Computed values

| compound | symmetry | system | method | defect formation energy [eV] |
|---|---|---|---|---|
| orthorhombic ordered Ga0.2Al0.8As | Imm2 | neutral vacant arsenic site (Va(As)) (next to 4 Al), 30-atom host supercell, chemical potentials taken from the elemental phases | PET-OMat-S+D3(BJ) (machine-learned potential) | 3.73 |
| ZnO | F-43m | neutral Zn vacancy, 32-atom cell, Zn-rich | SevenNet-l3i5+D3(BJ) (machine-learned potential) | 5.45 |
| Zr2PdNiSn2 | R3m | neutral Pd-on-Zr antisite (10-fold site), 24-atom cell, from the pure elements | PBEsol | 3.29 |
| Sn3PtS7Se | R3m | neutral S vacancy (site 3 of 3), 24-atom cell, from the pure elements | PET-MAD-S 1.6 (machine-learned potential) | 1.98 |